DFT results

Crystal & Symmetry & System & observed & Theory & Remark & Result \\
\hline
Tl2Cr3Te6 & C2/m & - & - & r2SCAN & the magnetic order is undecided & maximum magnetic moment on an individual atom 3.17 μB; volume magnetization μ0M 0.30 T; modulus of the electron spin polarization P(EF) 33 %; FM stabilisation energy against the most favourable competing order 3 meV per magnetic atom \\
CaZrN2 & R-3m & - & - & r2SCAN & - & phononic thermal conductivity κph parallel to the crystallographic a axis at 300 K from the BTE at the r2SCAN level 14.70 W/m-K; κ_lat,b (300 K, BTE, r2SCAN) 14.70 W/m-K; lattice thermal conductivity κL in the c direction at 300 K from the phonon BTE with the r2SCAN functional 8.65 W/m-K; Λ at κ_cum/κL = 0.5 (r2SCAN phonon BTE, 300 K) 21.0 nm; average lattice thermal conductivity κL at 300 K without isotope scattering (Boltzmann transport equation, r2SCAN) 13.00 W/m-K; relative weight of four-phonon processes in the scattering of heat-conducting phonons at 300 K (r2SCAN Boltzmann transport) 8.2 % \\
InAl2N3 & P6_3mc & - & - & r2SCAN & - & magnetic moment per atom 0.00 μ_B/atom \\
NiGe(BO3)2 & R-3 & - & - & r2SCAN+U & - & lowest zone-center optical phonon frequency 236 cm⁻¹ \\
Ga2MoO6 & P4_2/mnm & - & - & strained cells' stresses (r2SCAN) & - & P-wave modulus (AMSET input) 358 GPa \\
Ca3CrS5 & P6_3/mcm & (10-10)-oriented surface & - & r2SCAN & - & surface energy per unit area 0.57 J m⁻² \\
Cu2CdCl4 & P-42m & - & - & AMSET without the carriers' screening of phonons (r2SCAN's bands fitted to HSE06's, with spin-orbit coupling) & - & relative contribution of polar optical phonons to electron scattering in the pure crystal at 900 K 93 %; thermoelectric power factor (PF) anisotropy ratio, best/worst axis, with electron doping optimised for the best axis (AMSET, T = 900 K) 1.0; AMSET-calculated best-axis power factor (PF) at 900 K, maximized over electron concentration 2.1 μW/(cm K²); σ (AMSET, ne = 10¹⁹ cm⁻³, T = 900 K) 10 S/cm; electron drift mobility μ computed using AMSET at a carrier density of 10¹⁹ cm⁻³ and 900 K 6 cm²/Vs \\
CuAlSnS4 & Imma & - & CuAlSnS4 (α, cubic): density 4.171 g/cm³ (calculated from X-ray cell) & r2SCAN+rVV10 & - & ρ 4.27 g/cm³; E_compound − E_competing phases -15 meV per atom; cohesive energy Ec 4.16 eV/atom \\